DFT results

SnSe2 (tin diselenide), Bi atom occupying a Sn lattice site in a sheet, x_Bi = 8.33%
functional: r2SCAN meta-GGA
remark: doubtful
total spin magnetic moment of the cell: 0.500 μB
largest atomic spin magnetic moment: 0.043 μB

Al3PAs2 (Imm2), neutral As vacancy, supercell of 30 atoms
functional: PBE+D3
remark: doubtful
total spin magnetic moment of the cell: 1 μB

Ge2SSe3 (C2), As atom occupying a Se lattice site (site 1 of 2), x_As = 4.17%
functional: DFT (PBE)
total spin magnetic moment of the cell: 1 μB
largest atomic spin magnetic moment: 0.330 μB

In4Se3S (P3m1), Zn atom occupying an In lattice site (site 3 of 4), sublattice concentration 1/16
functional: PBE+D3(BJ)
remark: doubtful: the moment doesn't fit the electron count, so bands are partly filled on this k-mesh
total spin magnetic moment of the cell: 0.555 μB
largest atomic spin magnetic moment: 0.030 μB

In2PSb (R3m), neutral In vacancy (next to 1 P and 3 Sb), supercell of 32 atoms
functional: PBEsol+D3
remark: doubtful
total spin magnetic moment of the cell: 0.000 μB
largest atomic spin magnetic moment: 0.000 μB

MoWO6 (P4mm), neutral Mo vacancy, supercell of 32 atoms
functional: r2SCAN meta-GGA
remark: doubtful: the moment doesn't fit the electron count, so bands are partly filled on this k-mesh
total spin magnetic moment of the cell: 0.814 μB
largest atomic spin magnetic moment: 0.111 μB

ReLa2O5 (P4/n), neutral Li interstitial, supercell of 32 atoms
functional: DFT (PBEsol)
remark: doubtful
total spin magnetic moment of the cell: 0.001 μB
largest atomic spin magnetic moment: 0.001 μB

CuSe2O5 (copper diselenite) (P-1), Bi atom occupying a Cu lattice site, sublattice concentration 1/4
functional: rev-vdW-DF2
remark: doubtful: the moment doesn't fit the electron count, so bands are partly filled on this k-mesh
total spin magnetic moment of the cell: 1.18 μB
largest atomic spin magnetic moment: 0.407 μB